Crystal  System  Functional  Remark  Result
C dangling bond (backed by three Si, a C adatom on the hollow site) near the interface of SiO2 on the polar faces of 4H-SiC (model 4)  0.5 Å into the amorphous SiO2 from interface 1, the Si face, (0001), of 4H-SiC against SiO2, total charge 0, reaction: C• + H2 → C-H + H  LC-ωPBE + transition-state theory with a kT/h prefactor  one path at one site in one model; the released atom ends up bonded, not free; the same calculation in HSE06 missed its lab check  log10 of the zero-point-corrected forward rate per second (at 125 °C) 7.3; log10 of the zero-point-corrected forward rate per second (at 400 °C) 9.8; log10 of the zero-point-corrected reverse rate per second (at 125 °C) -23.5; log10 of the zero-point-corrected reverse rate per second (at 400 °C) -8.4
Si dangling bond (backed by two Si and one O) near the interface of SiO2 on Si(001) (model 3)  0.7 Å into the Si from interface 2, total charge 0, reaction: Si-H → bare Si + H in a nearby bond  RPBE + transition-state theory with a kT/h prefactor  one path at one site in one model; the same calculation in HSE06 missed its lab check  log10 of the zero-point-corrected forward rate per second (at 125 °C) -20.0; log10 of the zero-point-corrected forward rate per second (at 400 °C) -6.3; log10 of the zero-point-corrected reverse rate per second (at 125 °C) 5.0; log10 of the zero-point-corrected reverse rate per second (at 400 °C) 8.5
an As dangling bond (backed by one As, one Ga and one In) near the interface of Al2O3 on As-terminated In0.5Ga0.5As(001)  1.4 Å into the In0.5Ga0.5As from interface 2, the lower As-terminated (001) face of In0.5Ga0.5As against Al2O3, total charge 0, reaction: As• + NH3 → As-NH2 + H  HISS + transition-state theory with a kT/h prefactor  one path at one site in one model; the bonds that change differ from those named; the released atom ends up bonded, not free; not checked against measurements  log10 of the zero-point-corrected forward rate per second (at 125 °C) 2.3; log10 of the zero-point-corrected forward rate per second (at 400 °C) 6.9
near-interface regular Ga–O bond, a-Al₂O₃ on a-In₃GaZn₂O₈  0.4 Å into the amorphous Al2O3 from interface 1, total charge 0, reaction: Ga-O + HF → Ga-F + H-O  HSE06 + transition-state theory with a kT/h prefactor  one path at one site in one model; an end point may not be fully relaxed; not checked against measurements  log10 of the zero-point-corrected forward rate per second (at 125 °C) 10.3; log10 of the zero-point-corrected forward rate per second (at 400 °C) 11.6
Si₄O₅N₂/Si(001) interface  Si dangling bond (backed by three Si, a model of the Pb1 centre) near the interface, 1.0 Å into the Si from interface 2, total charge 0, reaction: Si-H + HF → Si-F + H2  r2SCAN+rVV10 + transition-state theory with a kT/h prefactor  one path at one site in one model; not checked against measurements  log10 of the zero-point-corrected forward rate per second (at 125 °C) -2.4; log10 of the zero-point-corrected forward rate per second (at 400 °C) 4.1; log10 of the zero-point-corrected reverse rate per second (at 125 °C) -9.7; log10 of the zero-point-corrected reverse rate per second (at 400 °C) -0.2
oxygen atom at a regular site near the amorphous HfO₂/amorphous In₃GaZn₂O₈ interface  5.5 Å into the amorphous HfO2 from interface 1, total charge +1, reaction: O-H → H on another O, sought towards the channel's middle  r2SCAN + transition-state theory with a kT/h prefactor  one path at one site in one model; may include a change elsewhere in the stack; not checked against measurements  log10 of the zero-point-corrected forward rate per second (at 125 °C) 11.0; log10 of the zero-point-corrected forward rate per second (at 400 °C) 12.0
Si dangling bond back-bonded to three O atoms near the interface of SiO₂ on Si₀.₇₅Ge₀.₂₅(001) strained to Si  3.6 Å into the amorphous SiO2 from interface 2, total charge 0, reaction: Si-Cl + H2O → Si-OH + HCl  r2SCAN + transition-state theory with a kT/h prefactor  one path at one site in one model; the reactants have a lower arrangement; not checked against measurements  log10 of the zero-point-corrected forward rate per second (at 125 °C) -1.4; log10 of the zero-point-corrected forward rate per second (at 400 °C) 4.7
germanium dangling bond with two Ge neighbors and one O neighbor, near the interface between Ge(001) and GeO₂  0.9 Å into the Ge from interface 1, total charge 0, reaction: Ge-H + H′2 → Ge-H′ + HH′  HISS + transition-state theory with a kT/h prefactor  one path at one site in one model; an end point may not be fully relaxed; more than one step, with one saddle converged; not checked against measurements  log10 of the zero-point-corrected forward rate per second (at 125 °C) -22.5; log10 of the zero-point-corrected forward rate per second (at 400 °C) -7.8; log10 of the zero-point-corrected reverse rate per second (at 125 °C) -24.5; log10 of the zero-point-corrected reverse rate per second (at 400 °C) -9.0
Si dangling bond back-bonded to two Si atoms and one O atom near the interface of a Si(001)/SiO₂/La-doped HfO₂ stack  0.4 Å into the Si from interface 4, the lower (001) face of Si against SiO2, total charge 0, reaction: Si• + H2 → Si-H + H  RPBE + transition-state theory with a kT/h prefactor  one path at one site in one model; the released atom ends up bonded, not free; the same calculation in HSE06 missed its lab check  log10 of the zero-point-corrected forward rate per second (at 125 °C) -0.7; log10 of the zero-point-corrected forward rate per second (at 400 °C) 5.1; log10 of the zero-point-corrected reverse rate per second (at 125 °C) -0.4; log10 of the zero-point-corrected reverse rate per second (at 400 °C) 5.3
an N dangling bond (backed by two Si) near the interface of Si3N4 on the polar faces of Al0.25Ga0.75N  3.3 Å into the amorphous Si3N4 from interface 1, the metal face, (0001), of Al0.25Ga0.75N against Si3N4, total charge 0, reaction: N-H + H′2 → N-H′ + HH′  r2SCAN + transition-state theory with a kT/h prefactor  one path at one site in one model; not checked against measurements  log10 of the zero-point-corrected forward rate per second (at 125 °C) -10.3; log10 of the zero-point-corrected forward rate per second (at 400 °C) -0.6; log10 of the zero-point-corrected reverse rate per second (at 125 °C) -10.3; log10 of the zero-point-corrected reverse rate per second (at 400 °C) -0.6
O vacancy near the amorphous-Al₂O₃/bixbyite-In₂O₃(001) interface  4.8 Å into the bixbyite In2O3 from interface 2, total charge +1, reaction: H in the O vacancy → the vacancy + H on a nearby anion  r2SCAN + transition-state theory with a kT/h prefactor  one path at one site in one model; not checked against measurements  log10 of the zero-point-corrected forward rate per second (at 125 °C) -6.3; log10 of the zero-point-corrected forward rate per second (at 400 °C) 1.8; log10 of the zero-point-corrected reverse rate per second (at 125 °C) 4.3; log10 of the zero-point-corrected reverse rate per second (at 400 °C) 8.1
Si•(Si₂Ge) dangling bond near the HfO₂/SiO₂/Si₀.₇₅Ge₀.₂₅(001) interface with the Si₀.₇₅Ge₀.₂₅ held to the Si in-plane lattice  0.4 Å into the Si0.75Ge0.25 from interface 1, the upper (001) face of Si0.75Ge0.25 against SiO2, total charge 0, reaction: Si-H → H in one of that atom's back bonds  r2SCAN + transition-state theory with a kT/h prefactor  one path at one site in one model; the same calculation in HSE06 missed its lab check  log10 of the zero-point-corrected forward rate per second (at 125 °C) -6.8; log10 of the zero-point-corrected forward rate per second (at 400 °C) 1.5; log10 of the zero-point-corrected reverse rate per second (at 125 °C) 9.8; log10 of the zero-point-corrected reverse rate per second (at 400 °C) 11.3